Simulation summary

Formula & Space group & Case & Method & Remark & Result \\
\hline
LaAlSi & I41md & (001) biaxial strain, ε = -1.2% & SevenNet-0 (machine-learned potential) & - & strain energy 2.218 meV atom⁻¹; mean in-plane stress σ∥ (positive = tensile) -1.284 GPa \\
Ca2Ta2O7 & Fd-3m & -0.75% biaxial strain in the (111) plane & PBEsol & - & average electron effective mass 0.68 m₀ \\
Ga3YN4 & Cm & - & r²SCAN & - & calculated energy band gap 1.72 eV \\
HfSnSi2O8 & I-4m2 & (001) biaxial strain, ε = -1.2% & PBE & - & volume 10.8 A^3/atom \\
InGaAl3P5 & Imm2 & - & PBEsol & - & unit-cell edge length a 3.918 Å; b-axis length 3.922 Å; c 27.73 Å; crystallographic density Dx 3.277 g/cm^3; mean nearest-neighbor separation 2.386 Å; distance from indium to the closest atom in its first coordination shell 2.510 Å \\
PbGeC2 & P-4m2 & - & optB88-vdW & doubtful: the gap is so narrow that the bands may be crossed or inverted & calculated energy band gap 0.13 eV \\
NbWS2Se2 & - & 2D sheet, in-plane strain: +0.75%, biaxial & PET-OMat-S (machine-learned potential) & - & strain energy 1.342 meV atom⁻¹; average in-plane stress (tensile positive) 0.895 N/m \\
ordered Mo5Ge1.5Si1.5 & Fmm2 & uniaxial strain ∥ [100]: -3.6% & PBE & - & maximum first-shell bond length around silicon 2.746 Å; average strain perpendicular to the loading direction 0.941 % \\
BaSrHf2O6 & P4/mmm & (001) biaxial strain, ε = +2% & PBE & - & lattice strain perpendicular to the (001) planes -0.857 % \\
Al3NPAs & P3m1 & - & revPBE & - & enthalpy of formation -0.50 eV/atom \\
CoNi2Si6 & P-3m1 & - & r²SCAN & - & enthalpy of formation -0.41 eV/atom \\
rock salt zirconium nitride & - & - & r2SCAN+rVV10 & - & density of states N(E) averaged over approximately EF ± 0.2 eV 0.321 states/eV per atom; average band velocity magnitude at EF 10.56 10⁵ m/s \\